Computed values

compound, symmetry, functional, real part of the dielectric function at 633 nm, imaginary permittivity ε″ at 633 nm
Ga3MgPd4, #166, DFT-r2SCAN, -6.5, 3.5
BaIn5Pt, #123, DFT-r2SCAN, -15, 19
Ga6Rh5Zn, #71, DFT-r2SCAN, 4.1, 12
Al7Zn3, #12, DFT-r2SCAN, -36, 43
PaPdSi, P3m1, DFT-r2SCAN, -1.4, 27
Sc2Au4Zn3, C2/m, DFT-r2SCAN, -8.0, 14
Co2NdP2, #139, DFT-r2SCAN, 2.3, 12
Ca2SrZn2, #65, DFT-r2SCAN, -10, 6.1
CoP2Zr6, #189, DFT-r2SCAN, -0.50, 20
AsGe3Te3Y8, #166, r2SCAN+rVV10, 6.8, 12
B6ReTb2, #55, DFT-r2SCAN, 10, 12
LaMgCo2Ge2, P4mm, DFT-r2SCAN, 4.6, 17
Mg3NiPt2Y3, #189, DFT-r2SCAN, -0.16, 21
PdRhY2, #26, DFT-r2SCAN, -0.64, 17
LaPd5InP2, P4/mmm, DFT-r2SCAN, -7.0, 19
AlPdRhZr, #119, DFT-r2SCAN, 8.0, 22
LaRh3Zn2, #191, DFT-r2SCAN, -8.7, 17
NiS4Y5, #12, DFT-r2SCAN, -1.8, 7.8
C3Hf4N, #166, DFT-r2SCAN, 4.2, 6.3
BaPPtZn2, #107, DFT-r2SCAN, 5.0, 11
LaN4Zr3, #194, DFT-r2SCAN, -7.7, 2.5
Cu2In2Pd3, #12, DFT-r2SCAN, -8.3, 9.2
YScMn2Si2, P4mm, DFT-r2SCAN, 3.3, 18
Ni3RuAl4, P4/mmm, DFT-r2SCAN, 0.43, 14